DFT results

Formula & Symmetry & Case & Method & Remark & Result \\
\hline
Cu & Fm-3m & W-Cl pair (W on Cu's site and Cl on Cu's site), 108-site supercell, 4.92 Å apart, on lattice sites 5.05 Å apart, sharing 1 host neighbour & DFT (r2SCAN) & this method missed its lab check on indium's pairs in Cu and Ag & E$_b$ (positive if bound) 0.072 eV \\
one Ir atom on a free-standing trigonal-prismatic (1H) MoSe$_2$ monolayer with two adjacent Se top-bottom pairs missing & - & - & rev-vdW-DF2 on r²SCAN+rVV10 geometries & the same calculation in r2SCAN+rVV10 missed its lab check & binding energy at the most stable site, relative to the free atom (positive = bound) 6.78 eV; relative energy of the permeation transition state (reference: isolated atom) -6.37 eV; energy of the most strongly bound site measured from the adatom state on the pristine sheet -3.62 eV; transition-state energy for passing through the sheet, relative to an adatom on the pristine sheet -3.21 eV \\
single Cr atom on freestanding pristine monolayer 1T-HfS$_2$ & - & - & HSE06+rVV10 on r²SCAN+rVV10 geometries & the same calculation in r2SCAN+rVV10 missed its lab check & binding energy at the most stable site, relative to the free atom (positive = bound) 2.18 eV \\
single Nb atom on suspended single-layer 1T-PtSe$_2$ with one V_Se in the top face & - & - & HSE06+rVV10 on r²SCAN+rVV10 geometries & the same calculation in r2SCAN+rVV10 missed its lab check; a lower state that displaces an atom of the sheet isn't counted & binding energy at the most stable site, relative to the free atom (positive = bound) 6.50 eV \\
single Zn atom on unsupported 1H-phase TaS$_2$ monolayer with one substitutional O at an upper-face S site & - & - & RPBE on rev-vdW-DF2 geometries & the same calculation in r2SCAN+rVV10 missed its lab check & binding energy at the most stable site, relative to the free atom (positive = bound) 0.35 eV; relative energy of the permeation transition state (reference: isolated atom) 2.93 eV; energy of the most strongly bound site measured from the adatom state on the pristine sheet -0.09 eV; transition-state energy for passing through the sheet, relative to an adatom on the pristine sheet 3.19 eV \\
single Bi atom on free-standing graphene with a C monovacancy whose 3 edge atoms are substituted by N & - & - & rev-vdW-DF2 on r²SCAN+rVV10 geometries & the same calculation in r2SCAN+rVV10 missed its lab check & binding energy at the most stable site, relative to the free atom (positive = bound) 2.22 eV; relative energy of the permeation transition state (reference: isolated atom) 3.19 eV; energy of the most strongly bound site measured from the adatom state on the pristine sheet -2.04 eV; transition-state energy for passing through the sheet, relative to an adatom on the pristine sheet 3.37 eV \\
Fe on free-standing graphene with a quadruple vacancy formed by removing one C and its three nearest neighbours & - & - & HSE06+rVV10 on r²SCAN+rVV10 geometries & the same calculation in r2SCAN+rVV10 missed its lab check & binding energy at the most stable site, relative to the free atom (positive = bound) 3.33 eV; energy of the most strongly bound site measured from the adatom state on the pristine sheet -3.19 eV \\
one Rh atom on a free-standing trigonal-prismatic (1H) MoSe$_2$ monolayer with two adjacent Se top-bottom pairs missing & - & - & rev-vdW-DF2 on r²SCAN+rVV10 geometries & the same calculation in r2SCAN+rVV10 missed its lab check & binding energy at the most stable site, relative to the free atom (positive = bound) 5.71 eV; relative energy of the permeation transition state (reference: isolated atom) -5.45 eV; energy of the most strongly bound site measured from the adatom state on the pristine sheet -2.71 eV; transition-state energy for passing through the sheet, relative to an adatom on the pristine sheet -2.44 eV \\
lone lithium atom on a free-standing one-layer 1H-MoS$_2$ membrane with one missing S atom in the top face & - & - & r²SCAN+rVV10 & this method missed its lab check & binding energy at the most stable site, relative to the free atom (positive = bound) 2.76 eV; relative energy of the permeation transition state (reference: isolated atom) 2.16 eV; energy at the most stable site relative to bulk Li -1.14 eV; relative energy of the pass-through transition state (zero: Li atom in its bulk) 3.78 eV; energy of the most strongly bound site measured from the adatom state on the pristine sheet -0.85 eV; transition-state energy for passing through the sheet, relative to an adatom on the pristine sheet 4.07 eV \\
one In atom on free-standing graphene with a six-atom hole (one ring) & - & - & RPBE on r²SCAN+rVV10 geometries & the same calculation in r2SCAN+rVV10 missed its lab check & binding energy at the most stable site, relative to the free atom (positive = bound) 4.73 eV; energy of the most strongly bound site measured from the adatom state on the pristine sheet -4.36 eV \\
one copper atom on free-standing monolayer 1H-WSe$_2$ with a vacancy of one tungsten and three of its selenium neighbours (cut from the upper face) & - & - & rev-vdW-DF2 on r²SCAN+rVV10 geometries & the same calculation in r2SCAN+rVV10 missed its lab check & binding energy at the most stable site, relative to the free atom (positive = bound) 3.44 eV; relative energy of the permeation transition state (reference: isolated atom) -3.44 eV; energy of the most strongly bound site measured from the adatom state on the pristine sheet -2.45 eV; transition-state energy for passing through the sheet, relative to an adatom on the pristine sheet -2.45 eV \\
Ir (iridium) & Fm-3m & Al_Ir-C_i pair, 108 atoms in the defect-free supercell & DFT (r2SCAN) & not checked against measurements; the interaction reaches far, so further shells and periodic images may matter & E$_b$ of the most stable configuration found (E$_b$ > 0 for attraction) 0.172 eV \\